Calculated properties

When a Hf atom (bonded to 5 O at 2.05 to 2.32 Å, 1 Al at 2.76 Å and 1 Ti at 2.84 Å; 1.8 Å into the amorphous HfO2 from the electrode's outer plane) in a stack of amorphous HfO2 between Ti3AlC(001) electrodes is calculated with r²SCAN (remark: one small model of the interface; the stack's own moments are left out), the Bader charge of Hf (ground state) is 1.78 e and the gain of electrons on the atom with a core hole (in the bands within about 1 eV of the Fermi level) is 0.63.
When the elementary step CH3C(O)NCH2* + O* → CH3C(O)NCH* + OH* on Ni(111) is calculated with RPBE//rev-vdW-DF2, the activation barrier from the separately adsorbed reactants is 1.45 eV.
We ran ωB97M-V//r2SCAN+rVV10 on atomic N adsorbed on bare β-Ga2O3(010) (coverage 0.73 per nm²) (remark: not checked against measurements; the surface is metastable, as it has a lower form; a bond of the surface opens) and found that its adsorption energy (negative if bound) is -2.16 eV and its adsorption energy (against half a free N2 molecule) is 2.85 eV.
When the bond scission of adsorbed BBr3 that gives BBr2* and Br* on molybdenum (110) is calculated with rev-vdW-DF2 (remark: the saddle is mainly another motion than the bond's breaking; a reactant or product has no intact minimum), the B-Br distance in the transition state (breaking bond) is 1.89 Å, the magnitude of the transition state's imaginary frequency (rigid slab) is 32 cm-1, the net Bader charge on the adsorbate in the transition state is -0.14 e and the zero-point correction to the forward barrier is -0.01 eV.
When PH3 adsorbed on bare monoclinic ZrO2(-111) (coverage 0.75 per nm², intact) is calculated with RPA@PBEsol//r2SCAN+rVV10 (remark: not checked against measurements), the adsorption energy (negative if bound) is -0.63 eV.
We ran RPBE-D3//r2SCAN+rVV10 on NH3 adsorbed on fluorinated monoclinic HfO2(001) with 7.6 bridging F per nm² (non-dissociative adsorption, θ = 0.95 nm⁻²) (remark: not checked against measurements; one of several forms of this termination; the surface is metastable, as it has a lower form) and found that its adsorption energy (negative if bound) is -1.34 eV.
We ran r2SCAN-D4//ωB97X-D3(BJ) on the gas-phase ion-pair formation e⁻ + WF3(NH2) → WF3⁺ + NH2⁻ + e⁻ (remark: not checked against measurements; a ground state's spin is unsure) and found that its thermochemical threshold energy at 0 K is 11.45 eV.
We ran TASK on r2SCAN geometries on W-doped InGaZnO4 (R3m, 11.1% of In sites substituted, 1.4×10²¹ cm⁻³) (crystal with separate Ga and Zn layers, neutral dopants in a periodic supercell, undoped r2SCAN lattice parameters, Cs site symmetry, without SOC) (remark: not checked against measurements; dopant states pin the Fermi level, so the carrier count is an estimate) and found that its shift of the valence band edge on doping (aligned at the host's cores) is -0.015 eV, its spectral weight kept by the valence band edge is 99 %, its share of the valence band edge on W is 0.1 %, its spin splitting of the valence band edge (minority minus majority) is 0.002 eV, its shift of the conduction band edge on doping (aligned at the host's cores) is 0.027 eV and its spectral weight kept by the conduction band edge is 72 %.
We ran rev-vdW-DF2 on the reaction CH3C(C)CH3* → CH3C(C)CH2* + H* on Ru(0001) and found that its C-H distance in the transition state (breaking bond) is 1.57 Å, its magnitude of the transition state's imaginary frequency (rigid slab) is 972 cm-1, its net Bader charge on the adsorbate in the transition state is -0.63 e and its zero-point correction to the forward barrier is -0.16 eV.
When an O atom (bonded to 2 In and 1 Zn; 3.64 Å from the defect) at interstitial H (charge -1; as a hydroxyl; nearest metals Ga at 2.4 Å, In at 2.6 Å, In at 2.6 Å, Zn at 3.0 Å and Ga at 3.2 Å) in a-InGaZnO4 (cooling rate 270 K/ps) is calculated with r²SCAN (remark: not checked against measurements; a learned potential made the glass; it may ionize in a larger cell; metals trap two of the electrons, and in HSE06 such forms are almost never as stable as charge +1; includes a lasting rearrangement of the glass; without the cell's charged background, about 0.2 eV higher per unit of positive charge; with the core hole its sign may differ), the initial-state O 1s binding-energy shift (relative to its element's mean in the defect-free film) is -0.29 eV and the initial-state O 1s binding-energy shift (relative to the same atom without the defect) is 0.24 eV.
We ran GGA-PBEsol on substitutional Bi on the Al site at the 1/2⟨110⟩ edge dislocation in aluminum (Fm-3m, cubic) (1/2⟨110⟩(111) slip system, dislocation line along ⟨112⟩, one defect every 9.8 Å along the dislocation) and found that its distance from Bi to its nearest atom (at the core) is 2.89 Å, its Löwdin charge of Bi (at the core) is 0.29 e, its distance of its best site from the core's centre is 1.7 Å and its excess Voronoi volume of its best site in the clean core is 7.5 %.
We ran r²SCAN on an O atom (bonded to 2 In, 1 Ga and 1 Zn; 3.82 Å from the defect) at an O vacancy holding two H (charge 0; as two H on metals; the missing O was bonded to 2 In and 2 Zn; nearest metals Zn at 2.0 Å, In at 2.1 Å, In at 2.2 Å, Zn at 2.5 Å and Zn at 3.4 Å) in amorphous InGaZnO_x (In/Ga/Zn molar ratio 2/1/1) (remark: not checked against measurements; a learned potential made the glass; with the core hole its sign may differ) and found that its initial-state O 1s binding-energy shift (relative to its element's mean in the defect-free film) is 0.53 eV and its initial-state O 1s binding-energy shift (relative to the same atom without the defect) is -0.24 eV.
When the gas-phase reaction Rh(acac)3 → Rh(acac)2(CH3) + CH3C(O)CHCO (acac: acetylacetonate) is calculated with PBE0-D3(BJ) (remark: not checked against measurements), the reaction enthalpy at 298 K is 202.4 kJ/mol and the reaction entropy at 298 K and 1 bar is 231 J/(mol K).
When tricarbonyl(trimethylenemethane)ruthenium adsorbed on a full inhibitor layer of trimethoxy(phenyl)silane (bound by SiPh(OMe)3 + H* → SiC8H11O2* + CH4O; 2.1 per nm²) on amorphous SiO2 with 4.1 OH/nm² (surface cell area 1.45 nm², p = 10 Pa) is calculated with transition-state theory on optB88-vdW//r2SCAN+rVV10 (remark: not checked against measurements; one patch of a glass that a learned potential made; the slab has a lower form; with estimated vibrations), the log10 of the equilibrium fractional coverage by the intact molecule, ignoring reactions (250 °C) is -6.4.
When an O vacancy (charge +1; the missing O was bonded to 1 Ga and 3 Zn; nearest metals Ga at 1.6 Å, Zn at 2.3 Å, Zn at 2.4 Å, Zn at 2.5 Å and Ga at 3.5 Å) in amorphous ternary oxide containing gallium and zinc in a mole ratio of 1 to 2 is calculated with HSE (remark: not checked against measurements; a learned potential made the glass), the energy relative to the mean of the two neighbouring charge states (positive if this form is never stable) is 0.39 eV.
We ran PBE0-D3(BJ)//ωB97X-D3(BJ) on the gas-phase ion-pair formation e⁻ + SiF(SH) → SiF⁺ + SH⁻ + e⁻ (remark: not checked against measurements) and found that its thermochemical threshold energy at 0 K is 9.05 eV.